Simulation summary

crystal; space group; case; functional; remark; result
TaSe₂; P6̄m2; nanosheet, 1L; HSE06+D3(BJ); -; density of states within about 0.2 eV of the Fermi level 0.661 states/eV per atom
MgHfZn₁₁; P1̄; Ga-for-Zn substitution (Ga_Zn) (next to 10 Zn), 1/22 substitution; DFT-PBEsol; -; density of states within about 0.4 eV of the Fermi level 0.239 states/eV per atom
epsilon-FeSi; P213; Sc substituting for Fe, 1 in 32; DFT-PBEsol; doubtful; substitution energy 1.3 eV
SrNi₂Ge (112̄0); R3̄m; 8.2 Å thick; DFT-PBEsol; -; work function 3.6 eV
Be₂HgZnSe₄; Cm; -; DFT-HSE06; -; volume 21 Å³ per atom
Hf₃TiS₄Se₄; Pm; -; rev-vdW-DF2; doubtful: it includes the strain energy of another functional's geometry; formation energy -1.5 eV per atom
FePt₃; I4/mmm; -; OFR2; -; calculated band gap 0.0 eV
Co₃In₂O₈ (110); C2/m; 4.9 Å thick; DFT-r2SCAN; -; electron affinity 5.3 eV
HfSe₃; P2₁/m; Mg-for-Se substitution (Mg_Se) (site 3 of 3), 1/24 substitution; DFT (LDA); doubtful: it includes the strain energy of another functional's geometry; substitution energy 1.2 eV
Y4OsBr4; C2/c; Re substituting for Os, 1 in 4; DFT-HSE06; doubtful; "calculated widest gap near the Fermi level 0.949 eV; net spin moment of the cell 1 μB"
In₃GaAl₃N₇; R3m; -; DFT-HSE06; -; "calculated widest gap near the Fermi level 1.615 eV; calculated gap between filled and empty levels 1.615 eV"
SrCa₂Ga₂; I4/mmm; Ba-for-Sr substitution (Ba_Sr), 1/5 substitution; PET-MAD-S 1.6 (machine-learned potential); -; substitution energy -0.1 eV
Mg₅Pd (110); P4/mmm; 9.1 Å thick; r2SCAN+SOC; doubtful; density of states within about 0.2 eV of the Fermi level 0.347 states/eV per atom
Mg₂MnCl₆; -; nanosheet; vdW-DF; -; ionization energy 6.6 eV
Ba₃MgLa₃Se₈; R3̄m; -; r2SCAN+SOC; -; density of states within about 0.4 eV of the Fermi level 0.253 states/eV per atom
CaLa₂Ni₄Ga₂; C2/m; -; DFT (LDA); doubtful: it includes the strain energy of another functional's geometry; formation energy -0.5 eV per atom
La3IrPt2; C2/m; (100) surface, 6.9 Å film; DFT-r2SCAN; -; calculated band gap 0.0 eV
Y₆AuAg₅ (001); P2/m; 7.6 Å thick; DFT-r2SCAN; -; "mean distance to the nearest neighbour 3.039 Å; distance between the film's outermost nuclei 5.034 Å; shortest distance between two atoms 2.975 Å"
La5Sn3O; P63/mcm; P substituting for O, 1 in 4; DFT (LDA); doubtful: it includes the strain energy of another functional's geometry; substitution energy 3.5 eV
Sc₃Ga₂Al₃P₈; Cmm2; neutral Sc monovacancy (V_Sc) (site 2 of 2), 32 atoms per supercell; DFT (LDA); doubtful: the cell, or its vacuum, may be too small for this result; "net spin moment of the cell 0.333 μB; largest spin moment on one atom 0.045 μB"
MoRu₂Ni₂; I4mm; Pb-for-Mo substitution (Pb_Mo), 1/5 substitution; BLYP; doubtful: it includes the strain energy of another functional's geometry; substitution energy 2.3 eV
Li₃SrNb₄O₁₂; Im3̄; N-for-O substitution (N_O), 1/24 substitution; r2SCAN+D3(BJ)-ATM; -; density of states within about 0.4 eV of the Fermi level 0.111 states/eV per atom
Zr₂TiCu (110); P4/mmm; 4.3 Å thick; DFT-r2SCAN; -; work function 3.9 eV
SrMgTiPt₂; I4̄m2; -; DFT-r2SCAN; -; volume 21 Å³ per atom